rev-vdW-DF2 run on Pt3S4Te2 (C2/m) finished: E_f = -0.45 eV atom⁻¹
DFT (r2SCAN) run on tetragonal Sn2PtFeNb2 (I-42d, #122), ε_biax = +3% in the (100) plane, all other strains zero (remark: without LO-TO splitting) finished: maximum zone-center phonon frequency (no LO-TO splitting) = 245 cm-1
SCAN run on rhombohedral GaZnAsS (R3m, #160) finished: calculated band gap = 1.39 eV
DFT (PBEsol) run on trigonal Cu2Ir (P-3m1, #164) finished: elastic stiffness coefficient c13 = 138.2 GPa, elastic stiffness coefficient c33 = 360.4 GPa, elastic stiffness coefficient c44 = 76.11 GPa, direction-averaged Drude plasma frequency = 6.648 eV, basal-plane Drude plasma energy ħω_p = 6.956 eV, intraband plasma energy for polarisation parallel to the c axis = 5.986 eV
hybrid DFT (HSE06) run on rhombohedral Nb3Ta2Ge (R-3m, #166) finished: E_f = -0.08 eV atom⁻¹
DFT (PBEsol) run on hexagonal ZnCuAs (P6_3mc, #186), (11-20)-plane biaxial strain: +1.6% finished: lowest zone-center optical phonon frequency (negative if imaginary) = 30.86 cm-1
hybrid DFT (HSE06) run on orthorhombic AuAg5 (Pmmm, #47) finished: atomic volume = 17.6 Å³/atom
DSH run on rhombohedral InZn3ScO6 (R3m, #160) finished: calculated band gap = 3.72 eV
SevenNet-l3i5 (machine-learned potential) run on rhombohedral PtRu (R-3m, #166) finished: lowest zone-center optical phonon frequency (negative if imaginary) = 52.59 cm-1
DFT (r2SCAN) run on HfGeS (P4/nmm) finished: product of resistivity and electron mean free path along the c direction = 196.2 10⁻¹⁶ Ω m²
hybrid DFT (HSE06) run on ilmenite TiNiO3 (R-3, #148) (remark: not the ground state) finished: calculated band gap = 4.07 eV
r²SCANh run on monoclinic GaSe (C2/m, #12) finished: calculated band gap = 1.81 eV [measured: GaSe (layered): band gap = 2.05 eV]